DFT results

crystal	space group	functional	heat of formation [eV/atom]
Sc2In3AlN6	Pmm2	DFT-PBEsol	-0.8